DFT results

We ran r²SCAN+U on LiMn(PO4)(OH) (lithium manganese hydroxyphosphate) (space group P-1) and found that its separation of the two highest valence bands in the VBM spin channel is 0.22 eV.
When V3Ir2Pt3 (space group Immm) is calculated with r2SCAN, the distance between the nearest vanadium and iridium atoms is 2.57 Å, the distance between the nearest vanadium and platinum atoms is 2.67 Å and the closest Pt–Pt contact distance is 2.69 Å.